Calculations on FeCo<sub>4</sub>Ni<sub>7</sub> (P4/mmm, no. 123) with r2SCAN yield a B<sub>0</sub> of 218 GPa. Calculations on A-site-ordered perovskite LaCu<sub>3</sub>Cr<sub>4</sub>O<sub>12</sub> with r²SCAN+U yield a B<sub>0</sub> of 223 GPa. With r2SCAN, we obtain for NiAuGa<sub>4</sub> (P4/mmm, no. 123) a B<sub>0</sub> of 108 GPa. Calculations on Na<sub>2</sub>Si<sub>2</sub>S<sub>5</sub> (Cmcm, no. 63) with r²SCAN+rVV10 yield a B<sub>0</sub> of 24 GPa. Calculations on ScSbO<sub>3</sub> (R3m, no. 160) with r2SCAN yield a B<sub>0</sub> of 88 GPa. With r2SCAN, we obtain for Mg2SiO4 (Cmc21) a B<sub>0</sub> of 190 GPa. Experimentally, Mg2SiO4 (forsterite, Pnma) has a bulk modulus of 128.6 GPa (298 K, adiabatic). With r²SCAN+U, we obtain for EuGdCuO<sub>4</sub> (I4mm, no. 107) a B<sub>0</sub> of 151 GPa. Calculations on yttrium titanium oxysulfide (I4/mmm, no. 139) with r2SCAN yield a B<sub>0</sub> of 142 GPa. Calculations on tristrontium dinitride (Ia-3, no. 206) with r2SCAN yield a B<sub>0</sub> of 55 GPa. With r²SCAN+rVV10, we obtain for Mg<sub>4</sub>CdSe<sub>5</sub> (I-4, no. 82) a B<sub>0</sub> of 51 GPa. Calculations on SrY<sub>2</sub>Se<sub>4</sub> (Pnma, no. 62) with r²SCAN+rVV10 yield a B<sub>0</sub> of 56 GPa. Calculations on La<sub>2</sub>Fe<sub>2</sub>Se<sub>5</sub> (Cmc2<sub>1</sub>, no. 36) with r2SCAN yield a B<sub>0</sub> of 67 GPa.